Simulation summary

Within PBEsol, Zr4Ca5O13 in Cmc2_1 (remark: not checked against measurements) is found to have a low-frequency dielectric constant (at 0 K) of 29.7. Within HSE06, a Si vacancy near the interface of SiO2 on the (1-100) face of 4H-SiC (at a depth of 3.7 Å in the 4H-SiC from interface 1, site bound to 4 C) (remark: one site in one model; the defect moves or rebonds away from this site) is found to have a M_tot (spin) for charge state +1 of 1 μB, a shortest C···C separation across the vacancy, charge state +1 of 1.56 Å and a maximum on-site spin moment from Hirshfeld partitioning, on C, charge state +1 of 0.47 μB. GaMe3 adsorbed on α-cristobalite SiO2(101) with 4.9 Si-H per nm² (not dissociated, surface concentration 0.61E14 cm-2) was studied in r2SCAN+rVV10, where its smallest interatomic distance between non-bonded adsorbate Ga and surface O atoms equals 2.67 Å and its largest Ga-C bond length change, adsorbed minus free molecule equals 0.013 Å. Within harmonic transition-state theory on rev-vdW-DF2, the reaction SiHBr* → SiH* + Br* on Si-terminated HfSi(210) (axes b < c < a) (remark: this method missed its lab check on barriers) is found to have a log10 of the rate constant of the forward reaction in s⁻¹ at 200 °C of 12.4, a log10 of the rate constant of the forward reaction in s⁻¹ at 300 °C of 12.4, a log10 of the rate constant of the forward reaction in s⁻¹ at 400 °C of 12.5 and a log₁₀(k_−1/s⁻¹), reverse step, per site with θ = 1 for each reacting adsorbate, T = 300 °C of 11.4. a bilayer of GaSe-type Ga2SeTe (Se-Ga-Ga-Te from the bottom) sliding from AbbA BccB to AbbA CaaC stacking (site order: bottom to top, uppercase = anion) was studied in optB86b-vdW (remark: not checked against measurements; sensitive to the choice of valence shells), where its interlayer binding energy (in AbbA BccB stacking) equals 18.89 meV/Å², its sliding barrier (out of AbbA BccB stacking) equals 21.00 meV per unit cell, its sliding barrier per area (out of AbbA BccB stacking) equals 1.566 meV/Å², its sliding barrier (out of AbbA CaaC stacking) equals 13.92 meV per unit cell and its peak interlayer shear stress (out of AbbA BccB stacking) equals 333 MPa. Within r2SCAN, CdTe in F-43m (under uniaxial tension along [211], all other stress components relaxed) is found to have a lateral strain ε_lat normal to the plane containing the load axis and [01-1] at 15% longitudinal tensile strain of -4.3 %, a lateral strain ε_lat normal to the plane containing the load axis and [01-1] at 17.5% longitudinal tensile strain of -5.1 %, a lateral strain ε_lat normal to the plane containing the load axis and [01-1] at 19% longitudinal tensile strain of -5.4 %, a lateral strain ε_lat normal to the plane containing the load axis and [01-1] at 20% longitudinal tensile strain of -5.7 %, a lateral strain ε_lat normal to the plane containing the load axis and [01-1] at 21.2% longitudinal tensile strain of -5.9 % and a lateral strain ε_lat normal to the plane containing the load axis and [01-1] at 22.5% longitudinal tensile strain of -6.0 %. Within rev-vdW-DF2 on r2SCAN+rVV10 geometries, the reaction Si-C + H2S → Si-SH + H-C of one molecule with one Si-C bond in a-SiOCN (11 at.% H, Si40O40N18C10H14 supercell) (single representative site, bond length 1.86 Å, nearest neighbors 2 O, 1 N and 1 C for the attacked Si and 2 H and 2 Si for the leaving C, whose other bonds lie at 109°, 110° and 112° to the breaking bond) (remark: not checked against measurements; the glass is a bond-switching model) is found to have an E(pre-reaction complex) − E(empty glass) − E(free molecule) of -0.63 eV. Within LAK on r2SCAN geometries, a Zn atom (bonded to 4 O at 1.94 to 2.15 Å) in amorphous oxide of In and Zn in the atomic ratio 1:3 (quenched structure 7, no defects) (remark: such values missed their lab check; a learned potential made the glass; the sign means little, as η is near 1) is found to have a ⁶⁷Zn quadrupole coupling constant (C_Q) of -13.7 MHz. Within r2SCAN on r2SCAN+rVV10 geometries, the reaction Si-Si + NH3 → Si-NH2 + H-Si of one molecule with one Si-Si bond in glassy SiO_x at x = 1.75 (Si40O70 structural model) (low-product site with a 2.3 Å Si–Si bond, target Si bound to 3 O and 1 Si, leaving Si bound to 3 O and 1 Si inclined at 110°, 110° and 111° to the bond) (remark: not checked against measurements; the glass is a bond-switching model) is found to have an E(pre-reaction complex) − E(empty glass) − E(free molecule) of 0.16 eV. Within HSE06, B at a substitutional site paired with the Li interstitial in Ge (energetically preferred configuration in each charge state) is found to have a lowest eigenvalue of the elastic dipole tensor in charge state 0 (positive for lattice expansion) of -7.9 eV, a second-largest principal component of the elastic dipole tensor for charge state 0 (positive if the defect expands the lattice) of -6.4 eV and a largest eigenvalue of the defect force-dipole tensor at charge 0 (positive when the defect expands the lattice) of -6.4 eV. the reaction Ir(C2H4)2(Cp)* → Ir(C2H4)(Cp)* + C2H4* on Ir(100) was studied in harmonic transition-state theory on optB88-vdW//rev-vdW-DF2 (remark: the same calculation in rev-vdW-DF2 missed its lab check on barriers), where its log10 of the rate constant of the forward reaction in s⁻¹ at 200 °C equals 1.1, its log10 of the rate constant of the forward reaction in s⁻¹ at 300 °C equals 3.5, its log10 of the rate constant of the forward reaction in s⁻¹ at 400 °C equals 5.2 and its log₁₀ of the surface reaction probability per collision from the gas phase at 300 °C equals -0.6. Within rev-vdW-DF2, an ordered monolayer of the alcohol C12H26O (R-OH → RO* + ½ H2, R = dodecyl) on bare (111)-oriented platinum surface (packing density 4.28 molecules/nm², 2 per supercell) (remark: this kind of calculation missed its lab check) is found to have a d_SAM (top uncoated-surface atom to top adsorbate atom, excl. H) of 13.3 Å.